Formula & Space group & System & Method & Remark & Shortest interatomic distance [Å] \\
\hline
LiCrGe2O6 & C2/c, no. 15 & - & HSE & - & 1.711 \\
InGa4AlSb6 & Cm & - & HSE & - & 2.641 \\
HfNbTi2C4 & Cm & - & r²SCAN & - & 2.165 \\
BaCaAs2 & P-6m2 & (11-20) surface, 11.8 Å film & r²SCAN & doubtful: the k-mesh, or the interpolation on it, may be too coarse & 2.532 \\